DFT (r2SCAN) gives hexagonal Sc5Ge3C (P63/mcm) an avg. Bader vol. (Sc) of 11.3 Å3, an avg. Bader vol. (Ge) of 30.0 Å3 and an avg. Bader vol. (C) of 16.2 Å3.
DFT (r2SCAN) gives trigonal Zr4CP2N (P-3m1) an avg. Bader vol. (Zr) of 12.7 Å3, an avg. Bader vol. (C) of 15.5 Å3, an avg. Bader vol. (P) of 22.2 Å3 and an avg. Bader vol. (N) of 13.6 Å3.